Simulation summary

According to r2SCAN, an In atom (bonded to 5 O and 1 H; to 6 O without the defect; 1.96 Å from the defect) at an O vacancy holding one H (charge -1; as H on metal; the missing O was bonded to 3 In; nearest metals In at 2.0 Å, In at 2.2 Å, In at 2.3 Å, Ga at 3.2 Å and Zn at 3.6 Å) in InGaZnO$_4$ (amorphous, low density, 4.75 g/cm³) (remark: such values missed their lab check, which had only other elements; a learned potential made the glass; it may ionize in a larger cell; metals trap two of the electrons, and in HSE06 such forms are almost never as stable as charge +1; the sign means little, as η is near 1) has a C_Q(¹¹⁵In) of -219 MHz and a η (EFG) of 0.98.

At the PBEsol ΔSCF on r²SCAN+rVV10 geometries level, a P atom (bonded to 3 O of the surface) of reacted PCl3 (split into P (on O) and 3 × Cl (on Al)) on bare α-Al2O3(0001) (coverage 0.73 per nm²) (remark: its lab check passed, but had no case like this; other products may be lower) shows a P 2p3/2 core-level binding energy (CLBE, from the surface's pre-adsorption vacuum level, aligned to one measured peak) of 138.09 eV.